Within PET-MAD-S 1.6 (machine-learned potential), orthorhombic MgPd<sub>5</sub> (space group Cmmm, No. 65) (-1.2% equibiaxial strain in (001)) is found to have an energy relative to the unstrained cell of 1.631 meV/atom and a mean in-plane stress, positive in tension of -1.482 GPa.

tetragonal Na4OBrI (space group I4mm, No. 107) was studied in TASK, where its mean electron mass equals 0.38 electron masses.

Within PET-OMat-S (machine-learned potential), rhombohedral La<sub>2</sub>CoSn (space group R3m, No. 160) is found to have a lowest optical phonon at the zone centre (negative if imaginary) of 82.49 cm⁻¹.

monoclinic PtPdSn (space group C2/m, No. 12) was studied in PET-OMat-S (machine-learned potential), where its lowest optical phonon at the zone centre (negative if imaginary) equals 48.64 cm⁻¹.

Within GGA-PBEsol, CrSnO4 (space group P213) is found to have a volume of 14.2 Å³ per atom.

BCl (space group P42/nmc) was studied in HSE06+D3, where its lowest optical phonon at the zone centre (negative if imaginary) equals 34.81 cm⁻¹.

Within PET-OMat-S (machine-learned potential), orthorhombic InGa<sub>2</sub>AlP<sub>4</sub> (space group Amm2, No. 38) is found to have a mean lattice thermal conductivity at 300 K of 30.08 W/(m K) and a mean lattice thermal conductivity at 300 K with a single isotope of each element of 30.60 W/(m K).

Within DFT-LDA, Ti5AgAl4 (space group P4/mmm) is found to have a density of states within about 0.2 eV of the Fermi level of 0.890 states/eV per atom.

Within DFT-LDA, rhombohedral Sn<sub>3</sub>GeO<sub>6</sub> (space group R3, No. 146) is found to have a volume of 15.5 Å³ per atom.

cubic MgS<sub>2</sub> (space group Pa-3, No. 205) was studied in HSE, where its calculated smallest direct gap equals 3.842 eV.

trigonal zinc monoxide (space group P3m1, No. 156) (+2.4% equibiaxial strain in (0001)) was studied in HSE, where its strain normal to the (0001) plane equals -1.999 %.

Within TM, RbLaF4 (space group P4/mmm) is found to have an energy of formation of -3.80 eV per atom.

Within GGA-PBEsol, tetragonal TiCdGa<sub>2</sub> (space group P4/mmm, No. 123) is found to have an elastic constant C13 of 65.81 GPa, an elastic constant C33 of 188.5 GPa, an elastic constant C44 of 47.59 GPa, a Poisson's ratio (Hill average) of 0.278, a longitudinal speed of sound in a polycrystal of 4.840 km/s and a transverse speed of sound in a polycrystal of 2.684 km/s.

hexagonal magnesium monosulfide (space group P6<sub>3</sub>mc, No. 186) (initial structure: P63mc) was studied in DD-RSH-CAM, where its calculated band gap equals 5.37 eV.

rhombohedral TlAlNAs (space group R3m, No. 160) was studied in PET-OMat-S (machine-learned potential), where its lowest optical phonon at the zone centre (negative if imaginary) equals 21.83 cm⁻¹.

tetragonal Rh<sub>5</sub>Co (space group P4/mmm, No. 123) (at 1.5 GPa) was studied in DFT-LDA, where its density of states within about 0.4 eV of the Fermi level equals 1.478 states/eV per atom, its spin polarisation near the Fermi level equals -0.90 % and its largest spin moment on one atom equals 1.226 μB.